Computed values

Task: estimate the PET-OMAD-S (machine-learned potential) result for Zr2MgN3Br in P4/mmm (lattice parameters set to MgZr2N3I values).
Answer: bulk modulus B0 65 GPa

Q: What does DFT (r2SCAN) give for rhombohedral CsGeBr3 in R3m?
A: The bulk modulus B0 is 11 GPa.